Calculated properties

crystal, space group, case, method, remark, result
a Ga vacancy with added 2 H near the interface of Al2O3 on GaN(0001), -, "3.4 Å into the GaN from interface 1, the Ga face, (0001), of GaN against Al2O3", TASK, one site in one model; a metastable level in HSE06; includes a wider rearrangement of the stack; the same calculation in HSE06 missed its lab check, +2/+1 CTL relative to the GaN VBM 1.28 eV
uncovered (0001) face of ruthenium, -, "band of the Ru-C stretch of C bonded to O and Ru (one mode per cell) at the reacting site after the step Ni(CO)4 → Ni(CO)3* + CO*, A_cell = 1.0 nm²", r2SCAN+rVV10, the product may have lower forms, average interatomic distance in the bonds that stretch 1.885 angstrom; Cartesian IFC between the bonded atoms in the bond direction 11.1 eV/Å²
surface reaction CH3OH(ads) → CH3O(ads) + H(ads) on Mo(110) precovered with 2.3 ethylcyclopentadienyl groups per nm², -, lateral cell area: 1.75 nm², rev-vdW-DF2, -, stretched O-H bond length in the TS geometry (bond breaking) 1.26 angstrom; magnitude of the imaginary frequency at the transition state in the rigid-slab approximation 1177 cm-1; q_Bader(ads) at the TS -0.51 e; E_ZPE(TS) − E_ZPE(IS) -0.18 eV
hydrogenated amorphous carbon with 36 atomic percent hydrogen (simulated as C96H54), -, "reaction C=C + HBr → C(Br)-CH of one molecule with one C=C bond, at one 1.37 Å bond picked for a low product, with the attacked C bonded to 1 H and 2 C, and the double bond's other C to 3 C at angles of 108° and 127° to the bond", PBE0-D3(BJ) on r2SCAN+rVV10 geometries, the glass is a bond-switching model, theoretical electronic gap of the cell at k = 0 before the gas molecule enters 3.67 eV; theoretical cell bandgap at the Γ point after the reaction 3.60 eV
bixbyite indium(III) oxide, Ia-3, "point defect Be_{In}, charge -1, C1 symmetry, local vibrational mode: the 2nd highest of 3 found about its light atoms", r2SCAN, "its lab check passed, but had no case like this", harmonic frequency 726 cm-1; harmonic wavenumber after ¹⁶O → ¹⁸O isotopic substitution of one oxygen atom 1.62 Å from the defect's beryllium 719 cm-1
monoclinic zirconium dioxide, P2_1/c, "Nb_{Zr}-N_{O} complex, charge +1, spin 1/2, on the O site with 3 Zr at a mean 2.09 Å, about C1 symmetry, nucleus: Zr with 6 O at 2.06 to 2.25 Å and 1 N at 2.19 Å, 2.19 Å from the atom with the most spin", PBEsol on HSE06 geometries, hardly checked against measurements for such a metal; this charge is never the stable one; the isotropic part is numerically unsure by about 3 MHz; the isotropic part lacks core polarization, isotropic component of the ⁹¹Zr hyperfine tensor 9.26 MHz
low quartz (silica), -, "V_{O}-C_{O} complex, spin state with total moment 1 μB for defect charge +1 and 2 μB for defect charge 0", HSE06 + one-dimensional multiphonon theory, "the spin is unsure; a lower electronic state was found; the carrier changes its orbital on the way; from an extrapolated curve; near or past the s-wave limit, so it only shows fast capture; depends on where the coupling is taken; such values missed their lab check badly, and real capture can be far faster", "electron-capture cross section of the +1 charge state at 300 K, direct multiphonon process 2e-13 cm²; electron-capture cross section of the +1 charge state at 150 K, direct multiphonon process 2e-13 cm²; electron-capture cross section of the +1 charge state at 450 K, direct multiphonon process 2.2e-13 cm²; electron capture coefficient C_n at 300 K by direct multiphonon capture, initial charge state +1 3.3e-06 cm³/s; E_a of the electron capture cross section around 300 K, defect initially in charge state +1 0.01 eV"
amorphous Ga-Zn-O with Ga:Zn = 2:1, -, "Ga atom (bonded to 4 O; 3.09 Å from the defect) at an O vacancy (charge +2; the missing O was bonded to 2 Ga and 1 Zn; nearest metals Ga at 2.1 Å, Zn at 2.1 Å, Ga at 2.5 Å, Zn at 2.8 Å and Ga at 3.1 Å)", HSE06 on r2SCAN geometries, such values missed their lab check; a learned potential made the glass; includes a lasting rearrangement of the glass, nuclear quadrupole coupling constant C_Q of ⁷¹Ga 25.1 MHz
"Si3N4 (amorphous, surface NH2: 4.3 nm⁻², surface NH: 4.3 nm⁻²)", -, "etch step (*N)2(*NH)Si(NH2) + HF(g) + NH3(g) → (*N)(*NH)SiF(NH2) + *NH + NH3(g) (HF breaking the Si-N back bond (to *N), with NH3 as the proton's relay), at the silicon atom originally bound to nitrogen at 1.71, 1.71, 1.81 and 1.85 Å, with the 1.81 Å bond being cleaved, 1.16 nm² slab model", RPBE//r2SCAN+rVV10, "not checked against measurements; its edge-sharing tetrahedra may be unusually reactive; one patch of a glass that a learned potential made; one site of one small amorphous model; the surface is metastable, as it has a lower form", overall reaction energy (isolated reactants to isolated products) 0.71 eV; energy change on forming the adsorbed products from the separated reactants 0.54 eV
ZB gallium arsenide, -, "point defect Be_{Ga}, q = -1", PBEsol (partly with r2SCAN force constants) + T-matrix, not checked against measurements; the defect's scattering is probably a little low; a charged defect's resonance can depend on the cell's size, lowest phonon scattering resonance frequency (sharp or broad) from phase-shift analysis 3.3 THz
wurtzite AlN, P63mc, "Mg on Al's site next to Mg on Al's site, charge -1, spin 1/2, about Cs symmetry, nucleus: N with 3 Al at 1.85 to 1.87 Å and 1 Mg at 2.06 Å, 3.12 Å from the atom with the most spin", r2SCAN on HSE06 geometries, in a test radical the isotropic part was over 25% off the all-electron value, isotropic hyperfine parameter A_iso of ¹⁴N 7.04 MHz; ¹⁴N dipolar HFCC A_dip (A∥ = A_iso + 2A_dip) 5.03 MHz
Ga2O3 in the amorphous state, -, "O atom (bonded to 3 Ga; 3.78 Å from the defect) at interstitial H (charge +1; as a hydroxyl; nearest metals Ga at 2.5 Å, Ga at 2.5 Å, Ga at 2.8 Å, Ga at 2.9 Å and Ga at 3.2 Å)", r2SCAN, such values missed their lab check; a learned potential made the glass; includes a lasting rearrangement of the glass, nuclear quadrupole coupling constant C_Q of ¹⁷O 6.07 MHz; EFG tensor asymmetry 0.17
alpha-aluminum oxide, R-3c, "Hf_{Al}-F_{O} complex, charge -2, atom: Al with 1 F at 1.82 Å and 5 O at 1.96 to 2.10 Å, 1.8 Å from the defect", r2SCAN ΔSCF, "such values missed their lab check, which had only other elements", "Al 2p core-level binding energy shift from the defect-free crystal -1.91 eV; Al 2p BE shift due to initial-state effects, relative to the perfect lattice -1.18 eV; final-state contribution to the Al 2p core-level shift relative to the perfect crystal -0.73 eV"
hexagonal La2O3, P-3m1, "Co on La's site, net spin 3 μB at charge -1 and 2 μB at charge -2, in a metastable form at charge -1", DD-r2SCAN, it has rearranged away from the named sites, configuration coordinate displacement ΔQ for the -1/-2 transition 9.52 amu^½ Å; largest shift in atomic position between the relaxed -1 and -2 charge states 1.07 angstrom
HfO2/Si(001), -, Si atom (bonded to 1 O at 1.74 Å and 2 Si at 2.42 to 2.43 Å; 0.0 Å from the defect's centre; 0.1 Å into the Si from the interface) at a Si dangling bond (backed by two Si and one O) (charge -1; 0.1 Å into the Si from the interface) in a stack, PBEsol ΔSCF on HSE06 geometries, atoms' shifts narrowly missed their lab check; one small model of the interface; the frozen core made Si's shifts 12% too large in test molecules, "Si 2p binding energy shift with respect to the same atom without the defect -1.23 eV; Si 2p binding-energy shift excluding final-state screening, vs. the same atom with no defect -0.91 eV; core-hole screening contribution to the Si 2p shift with respect to the same atom in the absence of the defect -0.32 eV"
c-boron nitride, -, "V_{B}-O_{N} complex, charge 0, spin 1, about C3v symmetry, nucleus: N with 4 B at 1.56 to 1.58 Å, 2.46 Å from the atom with the most spin, mean of 6 alike", r2SCAN on HSE06 geometries, -, ¹⁴N NQCC 0.20 MHz; Voronoi spin population of the atom 0.038 electrons
2H-MoS2 (P63/mmc) with Te on 2.08% of the S sites (7.7×10²⁰ cm⁻³), -, "bulk layered crystal, periodic array of neutral dopants, at the undoped r2SCAN+rVV10 lattice, no spin-orbit coupling", HSE06 on r2SCAN+rVV10 geometries, not checked against measurements, "E(lowest split CBM level, doped) − E_CBM(undoped) -0.047 eV; spectral weight of the lowest level of the split conduction band edge 80 %; doping-induced shift of the second-lowest level of the split conduction band edge 0.042 eV; spectral weight of the second-lowest sublevel of the split CBM 17 %"
c-silicon, -, "N_{Si}-Ge_{Si} complex, spin state with total moment 0 μB for defect charge +1 and 1 μB for defect charge 0", HISS, -, configuration coordinate displacement ΔQ for the +1/0 transition 4.30 amu^½ Å; largest shift in atomic position between the relaxed +1 and 0 charge states 0.48 angstrom
a-Al2O3-coated a-InGaZnO4, -, "O atom (bonded to 1 H at 0.96 Å, 1 Zn at 2.01 Å and 2 In at 2.21 to 2.46 Å; bonded to the added H; 2.0 Å into the amorphous InGaZnO4 from the interface) at an O vacancy with added H (charge +3; 1.6 Å into the amorphous InGaZnO4 from the interface) in a stack", r2SCAN ΔSCF on HSE06 geometries, atoms' shifts narrowly missed their lab check; one small model of the interface; includes a wider rearrangement of the stack; an unsure alignment; atoms move off their sites; the passivant doesn't stay bonded at the defect, O 1s binding energy shift relative to the average inside the defect-free amorphous InGaZnO4 2.87 eV
interstitial F near the interface of amorphous HfO2 on amorphous In3GaZn2O8, -, "0.6 Å into the amorphous HfO2 from interface 2, bonded to 1 Hf at charge +1, bonded to 2 Hf at charge -1", TASK, one site in one model; a metastable level in HSE06; includes a wider rearrangement of the stack; not converged with the cell's size; the same calculation in HSE06 missed its lab check, (0/-1) charge transition level above the VBM of amorphous In3GaZn2O8 0.21 eV
yttrium aluminum garnet (YAG), -, "point defect Nb_{Al}, Wyckoff 16a site with 6 O neighbours, mean distance 1.92 Å, chemical potentials set to the elemental phases", r2SCAN with HSE06 band edges, not checked against measurements, ΔH_f (E_F = E_VBM + E_g/2) 1.15 eV; equilibrium charge state for a mid-gap Fermi level 2 e
orthorhombic hafnium disilicide, Cmcm, "unsupported Ø 1.3 nm nanowire with [001] axial orientation, made, wire stoichiometry Hf10Si20, 30 atoms in the 1D unit cell, temperature 300 K, axial current flow", PBEsol on rescaled r2SCAN geometries, not checked against measurements, ballistic conductance at -0.2 eV relative to the Fermi level 4.97 G₀; ballistic conductance at -0.1 eV relative to the Fermi level 4.73 G₀; ballistic conductance at +0.1 eV relative to the Fermi level 6.24 G₀; ballistic conductance at +0.2 eV relative to the Fermi level 8.83 G₀
"surface step Al(N(CH3)2)3* + CuI* → Al(N(CH3)2)3I* + Cu* at θ-CuAl2 (101), Al/Cu termination", -, -, harmonic transition-state theory on optB88-vdW//rev-vdW-DF2, "the same calculation in rev-vdW-DF2 missed its lab check on barriers; the path may rise further; only an estimate, as no saddle converged", "log10 of the forward rate coefficient in s⁻¹ per surface site at 200 °C, for unit coverages of the reactants -0.4; log10 of the forward rate coefficient in s⁻¹ per surface site at 300 °C, for unit coverages of the reactants 1.7; log10 of the forward rate coefficient in s⁻¹ per surface site at 400 °C, for unit coverages of the reactants 3.1; log10 of the reverse reaction rate per site in s⁻¹ at unit coverages and 300 °C 6.0"
aqueous cleavage of the Si-O bond of Si(OH)3-OC2H5 (a cluster model of deposited SiO2) by water, -, "in neat water with 3 additional explicit waters, associative route", B3LYP-D4/C-PCM, this method missed its lab check, G(top) − G(bottom) at 25 °C for the two points that set the ωB97M-V barrier 97.4 kJ mol⁻¹
rutile (titanium dioxide), -, "point defect Au_{Ti}, magnetic moment 1 μB in charge state 0 and 0 μB in charge state -1, metastable configuration in charge states 0 and -1", DD-r2SCAN, one charge is never the lowest (negative U); depends on the cell's size; the host also self-traps holes; a lower state was found; such values missed their lab check, vertical emission energy for radiative hole capture at charge state -1 0.90 eV; vertical hole photoionization energy of the defect in charge state 0 2.56 eV
"interstitial Ti solute atom in hydrogen-containing amorphous silicon nitride (SiN:H, 20% H)", -, Fermi energy at midgap, PBEsol on r2SCAN geometries, not checked against measurements; the glass is a bond-switching model; no lower charge was tried, energetically favoured charge state 1 e
cubic tungsten mononitride, Pm-3m, "point defect Br_{i}, most stable site, Br takes a site of N and pushes that atom out, Br next to 3 W and 7 N, host N/W displaced off the lattice sites, Br taken from Br2 gas", r2SCAN, "not checked against measurements; the lowest interstitial has a host atom off its site, which may take a high barrier to reach; in the undisturbed crystal it would dissolve less, bind to vacancies much more strongly and perhaps move faster; the small cell strains the interstitial, raising its energy", solution energy without ZPE correction 5.29 eV; ZPE-corrected solution energy 5.32 eV
rutile tin dioxide, P4_2/mnm, "N_{O}-In_{Sn} complex, charge +4, C1 symmetry, local vibrational mode: the highest of 4, mainly a stretch of O-N", r2SCAN, "its lab check passed, but had no case like this", harmonic frequency 1281 cm-1; localised-mode wavenumber in the harmonic approximation for ¹⁵N rather than ¹⁴N on the defect's N site 1259 cm-1; harmonic wavenumber after ¹⁶O → ¹⁸O isotopic substitution of one oxygen atom 1.26 Å from the defect's nitrogen 1255 cm-1
interstitial H in amorphous In-Sn-Zn oxide (In:Sn:Zn = 3:1:2), -, 145-atom sample no. 2, r2SCAN, a learned potential made the glass; not checked against measurements, "mean relative energy of all O-site configurations vs. the lowest-energy structure found, charge +1 0.74 eV; SD of the energy over all O sites, q = +1 0.37 eV"
a bilayer of PtSSe (Se-Pt-S from the bottom) on ZrS2 in AbC AbC stacking, -, "sites lettered from the bottom, anions in capitals, strained to a common lattice", optB86b-vdW, not checked against measurements, E_VBM − E_vac (top side) -6.517 eV; E_CBM w.r.t. the vacuum above the top surface -6.129 eV
O_i near the SiO2/Si-strained Si0.75Ge0.25(001) interface, -, "3.7 Å into amorphous SiO2 from interface 2, bonded to 1 O + 1 Si at charge 0 and to 2 Si at charge -2", HISS, one site in one model; shallow levels aren't counted; the defect moves or rebonds away from this site; its depth differs with its charge, most stable defect charge state with the Fermi energy at the valence-band maximum of Si0.75Ge0.25 0.00 e; most stable defect charge when the Fermi energy is at the bottom of the Si0.75Ge0.25 conduction band -2 e
amorphous In-Zn-O with In:Zn = 5:1, -, "In atom (bonded to 6 O at 2.10 to 2.44 Å), defect-free, melt-quenched sample 4", r2SCAN, "such values missed their lab check, which had only other elements; a learned potential made the glass", nuclear quadrupole interaction constant C_Q(¹¹⁵In) 190 MHz; EFG tensor asymmetry 0.59